| compound | symmetry | method | result |
|---|---|---|---|
| Cd3GeO | Pm-3m | MACE-MPA-0 (machine-learned potential) | shear modulus (Hill average) 4.15 GPa; Young's modulus (Hill average) 12.26 GPa; elastic constant C11 113.3 GPa; elastic constant C12 83.15 GPa; elastic constant C44 1.03 GPa; Poisson's ratio (Hill average) 0.478 |
| CdH$_{4}$K$_{2}$ | I4/mmm | PBEsol | shear modulus (Hill average) 16.18 GPa; Young's modulus (Hill average) 40.00 GPa; elastic constant C11 48.10 GPa; elastic constant C12 17.20 GPa; elastic constant C13 14.21 GPa |
| CoIn$_{6}$NiPd$_{4}$ | I4/mmm | SevenNet-0 (machine-learned potential) | shear modulus (Hill average) 15.22 GPa; Young's modulus (Hill average) 43.87 GPa; elastic constant C11 146.4 GPa; elastic constant C12 97.79 GPa; elastic constant C13 126.4 GPa; elastic constant C33 152.4 GPa |
| HfInPt | P$\bar{6}$2m | MACE-MPA-0 (machine-learned potential) | shear modulus (Hill average) 50.79 GPa; Young's modulus (Hill average) 136.2 GPa; elastic constant C11 218.4 GPa; elastic constant C12 124.4 GPa; elastic constant C13 113.7 GPa; elastic constant C33 165.3 GPa |